{"formula": "Cu3Si", "sg": "No. 12", "case": "Si-site In, 1/8 substitution", "xc": "DFT (LDA)", "electronic DOS in a window of about ±0.4 eV centered on the Fermi energy [states/eV per atom]": 0.299}
{"formula": "Pd", "sg": "Fm-3m", "xc": "LAK", "electronic DOS in a window of about ±0.4 eV centered on the Fermi energy [states/eV per atom]": 1.893}
{"formula": "TaSi2", "sg": "No. 151", "case": "Si-site Fe, 1/18 substitution", "xc": "DFT (PBEsol)", "electronic DOS in a window of about ±0.4 eV centered on the Fermi energy [states/eV per atom]": 0.353, "spin polarization ratio near the Fermi energy [%]": -12.34, "total spin moment ms of the cell [μ_B]": 2.602, "max. atomic spin moment ms [μ_B]": 2.272}
{"formula": "Si4C3Ge", "sg": "No. 31", "case": "C-site B (site 1 of 3), 1/12 substitution", "xc": "DFT (r2SCAN)", "electronic DOS in a window of about ±0.4 eV centered on the Fermi energy [states/eV per atom]": 0.080}